Computed values

Within ωB97X-D3(BJ), gaseous BaH (name: barium monohydride) is found to have a r(Ba-H) of 2.231 angstrom.

gaseous BaH2⁻ (doublet, anion of: barium dihydride) was studied in ωB97X-D3(BJ), where its center-to-ligand Ba-H separation equals 2.376 angstrom and its angle subtended at Ba by two H atoms equals 113 degrees.